crystal  space group  theory  result
Au3SbS3  R3c, no. 161  r²SCAN with spin–orbit coupling  a-axis electrical conductivity per relaxation time σ/τ of the undoped material at 900 K 0.0011 ×10¹⁸ per Ω m s; c-axis electrical conductivity per relaxation time σ/τ of the undoped material at 900 K 0.0013 ×10¹⁸ per Ω m s
ErCu3Fe4O12  Im-3, no. 204  r²SCAN+U  phonon cutoff frequency 646 cm⁻¹; highest LO phonon frequency at Γ 614 cm⁻¹; phonon band centre 361 cm⁻¹; Debye temperature from the mean phonon frequency 693 K; width of the largest phonon bandgap 21 cm⁻¹; vibrational energy at 0 K 67.2 meV atom⁻¹